DFT results

PBEsol predicts that the neutral nitrogen vacancy (next to 6 Hf) in Hf4TiN5 [C2/m] (30-atom cell, from the pure elements) (remark: doubtful) has a defect formation energy of 3.74 eV.
PET-MAD-S 1.6 (machine-learned potential) predicts that Sr substituting for La in rock-salt LaP [Fm-3m] (1 in 16) has an energy of substitution of 1.24 eV.
r²SCAN gives a neutral O vacancy (next to 2 Ir and 1 Ti) in WTiIr2O8 [Immm] (24-atom cell) an average outward displacement of the defect's nearest neighbors of -0.047 Å and a largest host-atom relaxation distance of 0.107 Å.
PBE predicts that a (0001) slab of beta-germanium nitride [P6_3/m] (6.2 Å film) (remark: doubtful: it includes the strain energy of another functional's geometry) has a surface energy per unit area of 1.85 J m-2.
PBEsol gives a nanosheet of Si2Se3S a CBM depth below vacuum of 3.28 eV.
r²SCAN predicts that a (110) slab of Nb2WMo2 [C2/m] (8.5 Å film) has an E_vac − E_F of 4.16 eV.
rVV10 predicts that the (0001) surface of corundum-type In2O3 [R-3c] (12.1 Å film) (remark: doubtful: it includes the strain energy of another functional's geometry) has a surface energy per unit area of 1.47 J m-2.
rev-vdW-DF2 predicts that a neutral germanium-on-arsenic antisite in Ge2As2Te5 [P-3m1] (36-atom cell) has an average outward displacement of the defect's nearest neighbors of 0.033 Å and a largest host-atom relaxation distance of 0.133 Å.